DFT results

formula & symmetry & method & result \\
\hline
trigonal MgMnPtO$_{6}$ & P$\bar{3}$1c, trigonal & r2SCAN & mean Bader basin volume (Mg) 4.2 Å³; mean Bader basin volume (Mn) 6.8 Å³; mean Bader basin volume (Pt) 11.6 Å³; mean Bader basin volume (O) 10.9 Å³ \\
CdSbCl & Ima2 & HSE06 & calculated band gap 0.7 eV \\
orthorhombic CsCeSiS$_{4}$ & Pnma, orthorhombic & r2SCAN+rVV10 shifted to the HSE06 gap & onset of direct absorption at 1 per μm 3.44 eV; calculated onset above band gap 0.00 eV; onset of direct absorption at 10 per μm 5.85 eV; direct absorption at 589 nm 0.00 per μm; efficiency of an ideal solar cell 0.5 μm thick by direct absorption 1.1 % \\
monoclinic Y$_{6}$BiP$_{2}$S$_{3}$ & C2/m, monoclinic & r2SCAN & electrons per atom (filled shells, Y 4d) 2.1; electrons per atom (filled shells, Bi 6s) 1.5; band centre from the Fermi level (filled shells, Bi 6s) -11.48 eV; electrons per atom (filled shells, Bi 6p) 3.8; band centre from the Fermi level (filled shells, Bi 6p) -2.72 eV; electrons per atom (filled shells, P 3p) 4.0 \\
rhombohedral FeVF$_{6}$ & R$\bar{3}$, rhombohedral & r2SCAN+U & hole mass (in the ab plane) 8.4 m_e; hole mass (along c) 6.6 m_e \\
monoclinic NaGaCr$_{2}$O$_{8}$ & C2/m, monoclinic & r2SCAN & r2SCAN gap without the coupling 2.49 eV \\
orthorhombic Sr$_{2}$Cu$_{3}$Si & Pmm2, orthorhombic & r2SCAN & interband ε2 (0.5 eV) 37; interband ε2 (0.75 eV) 31; interband ε2 (1 eV) 37; interband ε2 (1.25 eV) 23; interband ε2 (1.5 eV) 15; interband ε2 (2 eV) 11 \\
hexagonal Y$_{2}$ZnAl$_{3}$ & P6$_{3}$/mmc, hexagonal & r2SCAN & volume 20 Å³/atom \\
hexagonal Zr$_{3}$Ti$_{2}$Sn$_{3}$ & P6$_{3}$/mcm, hexagonal & r2SCAN & energy of formation -0.6 eV/atom \\
Po & Pm-3m & r2SCAN+rVV10 & states at the Fermi level 0.56 per eV per atom \\
monoclinic Na$_{2}$Ni$_{2}$NpTe$_{4}$ & C2/m, monoclinic & r2SCAN+rVV10 & nearest neighbours (Ni–Te) 2.59 Å; nearest neighbours (Np–Te) 3.04 Å; nearest neighbours (Na–Te) 3.25 Å \\
hexagonal Sr$_{7}$Ge$_{3}$ & P6$_{3}$mc, hexagonal & r2SCAN & bulk over shear modulus 1.97; longitudinal sound speed 3.30 km/s; transverse sound speed 1.82 km/s; mean sound speed 2.03 km/s; Debye temperature 179 K; minimum lattice thermal conductivity 0.34 W/(m K) \\
orthorhombic Ba$_{2}$In$_{3}$Bi$_{5}$ & Ibam, orthorhombic & r2SCAN+rVV10 & mean Bader charge (Ba) 1.32 e; mean Bader charge (In) 0.08 e; mean Bader charge (Bi) -0.58 e \\
hexagonal BaNiAs & P6$_{3}$/mmc, hexagonal & r2SCAN & magnetisation 0.031 T; spin polarisation at Fermi level -40 % \\
tetragonal Ca$_{3}$NpN$_{4}$ & I4/mmm, tetragonal & r2SCAN & mean Bader charge (Ca) 1.45 e; mean Bader charge (Np) 2.23 e; mean Bader charge (N) -1.65 e \\
hexagonal SrIr$_{6}$SiSb$_{3}$ & P$\bar{6}$m2, hexagonal & r2SCAN & colour CIELAB (L*) 76; colour CIELAB (a*) 2; colour CIELAB (b*) -2; colour CIELAB (C*) 3 \\
tetragonal Mg$_{8}$Co & I4/mmm, tetragonal & r2SCAN with spin–orbit coupling & orbital moments (spins along c, Co) 0.079 μB; orbital moments (spins along a, Co) 0.067 μB \\
monoclinic Na$_{3}$CeY$_{2}$O$_{6}$ & C2/m, monoclinic & r2SCAN+U & energy above hull 26 meV/atom; density 4.64 g/cm³ \\
tetragonal LaPt$_{2}$GaAl & P4/nmm, tetragonal & r2SCAN & electrons per atom (filled shells, La 5d) 2.0; band centre from the Fermi level (filled shells, La 5d) -2.77 eV; electrons per atom (filled shells, La 4f) 0.2; band centre from the Fermi level (filled shells, La 4f) -2.15 eV; electrons per atom (filled shells, Pt 5d) 9.0; band centre from the Fermi level (filled shells, Pt 5d) -3.69 eV \\
tetragonal LiClO$_{2}$ (lithium chlorite) & P4$_{2}$/ncm, tetragonal & r2SCAN+rVV10 & electrons per atom (filled shells, Cl 3p) 3.6; band centre from the valence band top (filled shells, Cl 3p) -5.80 eV; electrons per atom (filled shells, O 2p) 4.7; band centre from the valence band top (filled shells, O 2p) -3.83 eV \\
triclinic Mg$_{4}$In$_{2}$Sn$_{3}$ & P$\bar{1}$, triclinic & r2SCAN & permittivity at 633 nm (ε1) -32; permittivity at 633 nm (ε2) 25 \\
monoclinic Ca$_{2}$HfZrO$_{6}$ & P2$_{1}$/c, monoclinic & r2SCAN shifted to the HSE06 gap & refractive index at 589 nm (nearly perpendicular to the ab plane) 1.99; refractive index at 589 nm (along b) 2.01; refractive index at 589 nm (at 3° from a) 2.01 \\
triclinic C$_{10}$H$_{10}$O$_{4}$ & P$\bar{1}$, triclinic & r2SCAN+rVV10 & calculated least direct gap 3.72 eV \\
monoclinic Sr$_{3}$Ca$_{2}$Ag$_{4}$ & C2/m, monoclinic & r2SCAN & colour CIELAB (L*) 85; colour CIELAB (a*) 1; colour CIELAB (b*) 2; colour CIELAB (C*) 2 \\
Nb5Si2As & I4/mcm & r2SCAN & colour CIELAB (L*) 76; colour CIELAB (a*) 1; colour CIELAB (b*) 3; colour CIELAB (C*) 3 \\
monoclinic Rb$_{2}$PuBr$_{4}$ & C2/m, monoclinic & HSE06 & calculated least direct gap 0.96 eV \\
cubic CaAu$_{4}$As & F$\bar{4}$3m, cubic & r2SCAN & volume 20 Å³/atom \\
trigonal KTlCdCl$_{6}$ & P312, trigonal & r2SCAN+rVV10 & field gradient Vzz (Cd) 0.41 ×10²¹ V/m²; field gradient's asymmetry (Cd) 0.00; field gradient Vzz (Cl) 10.9 ×10²¹ V/m²; field gradient's asymmetry (Cl) 0.98; quadrupole coupling size (Cl) 21.6 MHz; highest NQR line (Cl) 12.4 MHz \\
tetragonal RhPt$_{6}$Au & P4/mmm, tetragonal & r2SCAN & electrons per atom (filled shells, Rh 4d) 8.1; band centre from the Fermi level (filled shells, Rh 4d) -2.85 eV; electrons per atom (filled shells, Pt 5d) 8.9; band centre from the Fermi level (filled shells, Pt 5d) -3.31 eV; electrons per atom (filled shells, Au 5d) 9.7; band centre from the Fermi level (filled shells, Au 5d) -4.42 eV \\
α-lithium nitridovanadate & - & r2SCAN & elastic constant (C11) 173 GPa; elastic constant (C12) 77.7 GPa; elastic constant (C13) 4.5 GPa; elastic constant (C33) 230 GPa; elastic constant (C44) 48.0 GPa; elastic constant (C66) 115 GPa \\
orthorhombic NiIn$_{3}$ & Pnma, orthorhombic & r2SCAN & resistivity times mean free path along worst axis 18.9 ×10⁻¹⁶ Ω m² \\
monoclinic Be$_{2}$Sn$_{2}$AsP$_{3}$ & C2, monoclinic & r2SCAN & elastic constant (C44) 66.0 GPa; elastic constant (C55) 48.3 GPa; elastic constant (C66) 65.4 GPa; elastic constant (C15) -12.2 GPa; elastic constant (C25) -0.9 GPa; elastic constant (C35) 12.3 GPa \\